Within binary-encounter-Bethe (BEB) theory on G0W0 levels//ωB97X-D3(BJ), gaseous [CuH]2 (name: copper monohydride dimer) (remark: not checked against measurements) is found to have a total ionisation cross section σ_ion for 70 eV electrons of 8.69 Å², a total ionisation cross section σ_ion for 100 eV electrons of 9.12 Å², a total ionisation cross section σ_ion for 200 eV electrons of 8.69 Å², a total ionisation cross section σ_ion for 500 eV electrons of 6.30 Å² and a total ionisation cross section σ_ion for 1000 eV electrons of 4.24 Å².